Within GGA-PBEsol, a (100)-oriented IrGe surface [Pnma] (13.9 Å slab) is found to have a density of states within about 0.2 eV of the Fermi level of 0.564 states/eV per atom.
a (0001)-oriented Ni₃Fe surface [P6₃/mmc] (4.0 Å slab) was studied in r²SCAN, where its density of states within about 0.2 eV of the Fermi level equals 0.851 states/eV per atom, its spin polarisation near the Fermi level equals -62.05 % and its largest spin moment on one atom equals 3.251 μB.
Within MS-B86bl, a (001)-oriented TiPdP surface [Pnma] (3.6 Å slab) is found to have a density of states within about 0.2 eV of the Fermi level of 0.871 states/eV per atom.
a (110)-oriented TiAu₃Zn₂ surface [P4/mmm] (8.6 Å slab) was studied in r²SCAN+D3(BJ)-ATM, where its density of states within about 0.2 eV of the Fermi level equals 0.471 states/eV per atom and its largest spin moment on one atom equals 1.234 μB.
Within GGA-PBEsol, a (112̄0)-oriented YAgAl surface [P6̄m2] (11.4 Å slab) (remark: doubtful: the cells may differ in a second way, such as a distortion that only some of them made, so their differences needn't come from the stated change) is found to have a density of states within about 0.2 eV of the Fermi level of 0.760 states/eV per atom.
A slab cut parallel to the (100) plane of BaCaZn (thickness ≈ 14 Å, indices referred to the ordered cell, Cd substituted for the outermost Ca) was studied in HISS+SOC, where its density of states within about 0.2 eV of the Fermi level equals 0.834 states/eV per atom.
a (101)-oriented La₃Cu₄P₄O₂ surface [I4/mmm] (3.9 Å slab) was studied in HSE06, where its density of states within about 0.2 eV of the Fermi level equals 0.162 states/eV per atom.
Within EV93, CeRh₂Ge₂ [I4/mmm] is found to have a density of states within about 0.2 eV of the Fermi level of 1.223 states/eV per atom.
A slab cut parallel to the (110) plane of ZnAl₃ (slab thickness ca. 8 Å, Miller indices {100} in the underlying cubic lattice, Ga substitution at the outermost Al positions) was studied in HSE06, where its density of states within about 0.2 eV of the Fermi level equals 0.385 states/eV per atom.
BaPdSb₂ [Cmcm] was studied in HISS (remark: doubtful), where its density of states within about 0.2 eV of the Fermi level equals 0.243 states/eV per atom.
Zr₅Se₄ [I4/m] was studied in HSE06, where its density of states within about 0.2 eV of the Fermi level equals 0.531 states/eV per atom.
Within r²SCAN+D3(BJ)+SOC, a (100)-oriented MgPd₅Zn₂ surface [I4/mmm] (10.2 Å slab) is found to have a density of states within about 0.2 eV of the Fermi level of 0.205 states/eV per atom.
Within GAM, TaRuGe [P6̄m2] is found to have a density of states within about 0.2 eV of the Fermi level of 0.527 states/eV per atom, a mean Fermi velocity of 5.608 10⁵ m/s, a shear modulus (Hill average) of 115.5 GPa, a Young's modulus (Hill average) of 295.7 GPa, an elastic constant C11 of 427.2 GPa and an elastic constant C12 of 191.3 GPa.
a (110)-oriented MgScZr₂ surface [Pmm2] (7.7 Å slab) was studied in HSE06, where its density of states within about 0.2 eV of the Fermi level equals 1.045 states/eV per atom.
The (10-10) surface of Ti2Ni3Cu3 [R32] (3.9 Å film) was studied in r²SCAN, where its density of states within about 0.2 eV of the Fermi level equals 0.720 states/eV per atom.
Within GGA-PBEsol, a (101)-oriented V₈Sn surface [I4/mmm] (8.6 Å slab) is found to have a density of states within about 0.2 eV of the Fermi level of 1.170 states/eV per atom.
Within GGA-PBEsol, the (100) surface of Zr2Ag3 [P4/nmm] (7.0 Å film) is found to have a density of states within about 0.2 eV of the Fermi level of 1.021 states/eV per atom.
a (001)-oriented AgInSn₃ surface [C2/m] (11.6 Å slab) was studied in v2-sregTM, where its density of states within about 0.2 eV of the Fermi level equals 0.401 states/eV per atom.
a (112̄0)-oriented VWTaC₃ surface [P3m1] (6.1 Å slab) was studied in HISS+SOC, where its density of states within about 0.2 eV of the Fermi level equals 0.238 states/eV per atom.
Within r²SCAN+rVV10, a (110)-oriented Co₃CuAl₂ surface [P4mm] (7.9 Å slab) is found to have a density of states within about 0.2 eV of the Fermi level of 0.661 states/eV per atom, a spin polarisation near the Fermi level of -52.92 % and a largest spin moment on one atom of 1.836 μB.
Within GGA-PBEsol, a (110)-oriented Zr₂Ti₂CrN₅ surface [I4mm] (6.6 Å slab) (remark: not the ground state) is found to have a density of states within about 0.2 eV of the Fermi level of 0.330 states/eV per atom, a spin polarisation near the Fermi level of -7.27 % and a largest spin moment on one atom of 2.475 μB.
a (100)-oriented LaZr₂Ir₂ surface [I4/mmm] (9.0 Å slab) was studied in r²SCAN+SOC, where its density of states within about 0.2 eV of the Fermi level equals 1.115 states/eV per atom.
Sc₅SbSe₄ [Immm] was studied in LDA, where its density of states within about 0.2 eV of the Fermi level equals 0.576 states/eV per atom.
Within r²SCAN, a (100)-oriented Nb₂Rh surface [I4/mcm] (6.2 Å slab) is found to have a density of states within about 0.2 eV of the Fermi level of 1.262 states/eV per atom.